{"formula": "O vacancy with 2 H atoms added near the interface between orthorhombic Hf₀.₅Zr₀.₅O₂(100) and amorphous SiO₂", "case": "in orthorhombic Hf₀.₅Zr₀.₅O₂, 0.7 Å from interface 1", "xc": "r2SCAN meta-GGA", "remark": "one site in one model; a lower state of another sort isn't counted; not checked against measurements", "total detachment energy of 2 H to free atoms at unchanged charge state +2 [eV]": 5.32, "binding energy (positive if bound) relative to 2 free H atoms (Fermi level at mid-gap of orthorhombic Hf0.5Zr0.5O2) [eV]": 5.32}
{"formula": "Ga vacancy decorated with 2 H near the a-HfO₂/a-InGa₃Zn₂O₈ heterointerface", "case": "a-InGa₃Zn₂O₈ side of interface 1, d = 3.0 Å", "xc": "HSE06 hybrid DFT", "remark": "one site in one model; the defect moves or rebonds away from this site; includes a wider rearrangement of the stack; a lower state of another sort isn't counted; the passivant doesn't stay bonded at the defect; an unsure charge correction; not checked against measurements", "total detachment energy of 2 H to free atoms, Fermi level at the valence band edge of amorphous InGa₃Zn₂O₈ [eV]": 9.71}
{"formula": "V_As+2H defect near the interface of Al₂O₃ on In₀.₅Ga₀.₅As(001) with an As-terminated surface", "case": "top interface Al₂O₃/In₀.₅Ga₀.₅As(001) with As termination, no. 1, 1.1 Å on the In₀.₅Ga₀.₅As side", "xc": "HSE06 hybrid DFT", "remark": "one site in one model; the passivant doesn't stay bonded at the defect; its depth differs with its charge; not checked against measurements", "total detachment energy of 2 H to free atoms at unchanged charge state +3 [eV]": 3.74, "total detachment energy of 2 H to free atoms at unchanged charge state +2 [eV]": 3.88}
{"formula": "O vacancy with 2 added H atoms near the amorphous HfO₂/amorphous SiO₂ interface", "case": "a-SiO₂ side of interface 1, d = 0.8 Å", "xc": "HSE06 hybrid DFT", "remark": "one site in one model; not checked against measurements", "total detachment energy of 2 H to free atoms at unchanged charge state +1 [eV]": 3.90, "total detachment energy of 2 H to free atoms at unchanged charge state 0 [eV]": 4.01, "E_B (positive = exothermic binding) from 2 atomic H, midgap E_F in a-HfO₂ [eV]": 4.50, "energy required to remove 2 H as free atoms, with E_F at the CBM of amorphous HfO₂ [eV]": 4.01}